Computed values

MgSn2O3 [P4/nmm], -2.25% biaxial strain in the (001) plane by PBE0@PBE → computed smallest direct gap 3.381 eV
AlGa5N6 [P3m1], -2.4% biaxial strain in the (0001) plane by HSE06@PBE → computed smallest direct gap 3.583 eV
cadmium(II) chloride (CdCl2), isolated sheet, +1% uniaxial strain in its plane, at right angles to a shortest lattice vector by HSE06 → computed smallest direct gap 5.265 eV
Bi2SSeTe [R3m] by optB88-vdW → computed smallest direct gap 0.347 eV